DFT results

At the r²SCAN level, tetragonal GaCa5Ge2 (space group I4/mcm, No. 140) shows a cell volume per atom of 28 A^3/atom.
At the r²SCAN level, monoclinic MoFeLaO6 (space group P21/m, No. 11) shows a cell volume per atom of 13 A^3/atom.
At the r²SCAN level, orthorhombic OsNiTi2P2 (space group Pmc21, No. 26) shows a total magnetic moment per atom of 0.0 μB/atom.
According to r2SCAN+rVV10, orthorhombic RbHSe·H2O (space group Cmc21, No. 36) has a cell volume per atom of 17 A^3/atom.
According to HSE, trigonal Sn3La6Br2Cl4 (space group P3m1, No. 156) has a theoretical E_g of 0.4 eV.
According to r²SCAN, hexagonal U5Ge4 (space group P63/mcm, No. 193) has a formation energy of -0.4 eV atom⁻¹.
According to r2SCAN+rVV10, trigonal AlCuCaP2 (space group P3m1, No. 156) has a formation energy of -0.9 eV atom⁻¹.
According to r2SCAN+U, monoclinic BeCoSe2O6 (space group P21, No. 4) has a density ρ of 4.51 g/cm^3 and an energy above the lowest-energy combination of other phases of 51 meV per atom.
According to r2SCAN+D4, triclinic N2S5Cl8O4 (space group P1, No. 1) has a formation energy of -0.3 eV atom⁻¹.
According to r2SCAN+rVV10, cubic KCs2As (space group F-43m, No. 216) has a shear elastic modulus of 7 GPa and a Young's modulus of 19 GPa.
According to GGA-PBEsol, orthorhombic Be2Ti5B4 (space group Immm, No. 71) (remark: metallic, and in good metals electrons carry most of the heat) has a Debye average elastic wave velocity (v_m) of 6.57 km/s, a maximum sound velocity over all directions of 10.52 km/s, a minimum sound velocity over all directions of 5.16 km/s, a longitudinal acoustic impedance of the polycrystalline aggregate of 40.4 MRayl and a Cahill–Watson–Pohl κ_L,min at T = 300 K of 1.63 W/(m·K).
According to GGA-PBE, trigonal ScTmS2 (space group P-3m1, No. 164) has a cell volume per atom of 19 A^3/atom.
According to r²SCAN, orthorhombic CoLa3 (space group Pnma, No. 62) has a cell volume per atom of 30 A^3/atom.
According to GGA-PBE, orthorhombic Ni2O3 (space group Pbcn, No. 60) has a shear elastic modulus of 70 GPa and a Young's modulus of 189 GPa.
According to r²SCAN, tetragonal Mn2KP2 (space group I4/mmm, No. 139) has an energy above the lowest-energy combination of other phases of -36 meV per atom and a N(E_F) of 0.33 per eV per atom.
According to r2SCAN+rVV10, triclinic Co3Ni11Na3O28 (space group P1, No. 1) has a density ρ of 4.84 g/cm^3, an energy above the lowest-energy combination of other phases of 11 meV per atom and a crystal binding energy relative to isolated atoms of 4.54 eV atom⁻¹.
According to HSE, normal spinel TiMg2O4 has a cell volume per atom of 10 A^3/atom.
At the r²SCAN level, triclinic Zr2CaLiF11 (space group P1, No. 1) shows a total magnetic moment per atom of 0.0 μB/atom.
According to GGA-PBE, rhombohedral KCs3SiS4 (space group R3m, No. 160) has a total magnetic moment per atom of 0.0 μB/atom.
At the r²SCAN level, rhombohedral Zr2SbAs (space group R3m, No. 160) shows a density ρ of 7.03 g/cm^3, an energy above the lowest-energy combination of other phases of 47 meV per atom, a crystal binding energy relative to isolated atoms of 5.29 eV atom⁻¹ and a N(E_F) of 0.10 per eV per atom.
At the GGA-PBE level, BaPdPb (space group P63/mmc) shows a site magnetic moment (max.) of 0.04 μ_B, a J_s of 0.03 T and a magnitude of the spin polarization at the Fermi level of 26 %.
At the r²SCAN level, alpha-RuP4 (space group P21/c, No. 14) (spin-unpolarized) shows a shear elastic modulus of 115 GPa and a Young's modulus of 277 GPa.
According to HSE, orthorhombic Hf2LaCsO6 (space group Pmc21, No. 26) has a theoretical E_g^dir of 5.06 eV.
At the r²SCAN level, orthorhombic Fe2KRbO4 (space group C2221, No. 20) shows a total magnetic moment per atom of 0.0 μB/atom.
According to r2SCAN+U, orthorhombic CrLiGeO4 (space group Imma, No. 74) has a density ρ of 4.68 g/cm^3 and an energy above the lowest-energy combination of other phases of -35 meV per atom. When CrLiGeO4 (spinel, Fd-3m) is measured, the density is 4.72 g/cm³ (X-ray density).
According to r2SCAN+U, with Eu²⁺ and U = 5 eV, EuSiSe3 (space group P21) has a lowest empty 4f level in r2SCAN+U of 9.8 eV and a position of the highest occupied 4f level (r2SCAN+U) of -0.7 eV.
According to r²SCAN, monoclinic Hf3MgLiF15 (space group Pm, No. 6) (spin-unpolarized) has a formation energy of -3.8 eV atom⁻¹.
At the r2SCAN+rVV10 level, tetragonal Ti2Na2TeO8 (space group P43212, No. 96) shows a formation energy of -2.4 eV atom⁻¹.
According to r²SCAN, CuBS2 (space group I-42d) has a formation energy of -0.4 eV atom⁻¹.
At the r2SCAN+rVV10 level, orthorhombic InAgTe2 (space group Cmmm, No. 65) shows a formation energy of -0.3 eV atom⁻¹. Experimentally, InAgTe2 (I-42d) has a formation enthalpy of -123 kJ/mol, or -0.3187 eV/atom.
According to HSEsol, orthorhombic ScLiK2P2 (space group Ibam, No. 72) has a total magnetic moment per atom of 0.0 μB/atom.
At the r²SCAN level, tetragonal Ru4EuSrAs4 (space group P4/mmm, No. 123) shows a shear elastic modulus of 46 GPa and a Young's modulus of 117 GPa.